DFT-r2SCAN gives orthorhombic IrK3O5 [Immm, no. 71] a cell volume per atom of 15.9 Å³/atom.
DFT-PBEsol predicts that orthorhombic Rh3RuCs2Sb4 [C222, no. 21] has a cell volume per atom of 27.1 Å³/atom.
r2SCAN+U predicts that CuGaAlO4 [P4122] has a theoretical minimum direct band gap of 2.14 eV.
DFT-HSE06 gives hexagonal TiRu2Ge [P63/mmc, no. 194] a cell volume per atom of 14.9 Å³/atom.
RPA, on RPBE's structures gives a (0 0 1)-oriented surface of tetragonal MoZr2Si4As2 [I4/mmm, no. 139] (sites: 1) an adsorption energy ΔE_ads of H at the random-phase approximation (RPA) level of -0.16 eV.
r2SCAN+U predicts that triclinic V2NiO6 [P-1, no. 2] has an energy to create one oxygen vacancy on a crystal facet of 1.99 eV.
DFT-r2SCAN predicts that a (10-10)-oriented surface of hexagonal CrN2 [P63/mmc, no. 194] (spin-unpolarized) has a surface energy per unit area of 3.10 J/m^2.
DFT-r2SCAN gives a neutral Si vacancy defect (VSi) in trigonal BeK2SiH6 [P3m1, no. 156] (Si-rich chemical potentials) a formation energy E_f of 1.34 eV.